Calculations on H interstitial defect in amorphous InGaZnO₄ (charge state q = +1, hydroxyl with r(O–Ga) = 1.95 Å, r(O–In) = 2.24, 2.57 Å and r(H···O) = 2.18 Å to the next O) with DFT (r2SCAN) (remark: a learned potential made the glass; this method's wavenumbers just missed their lab check) yield a harmonic O–H bond-stretching wavenumber of 3692 cm⁻¹, a r(O–H) of 0.969 Å and a Q_B(H) of 0.59 e.